Compound & Symmetry & Method & Calculated density [g/cm^3] & Nearest-neighbor distance averaged over all atoms [Å] & Lattice parameter a [Å] & Length of lattice vector b [Å] & Lattice parameter c [Å] & Conventional-cell β [°] \\
\hline
ordered Hf0.75Ti0.25RhSi & Pm & r2SCAN meta-GGA & 10.01 & 2.523 & 6.437 & 3.877 & 7.365 & 90.24 \\
Ti2ZrMoSe3S5 & Cm & r2SCAN+rVV10 & 4.454 & 2.474 & 11.92 & 7.006 & 6.074 & 90.94 \\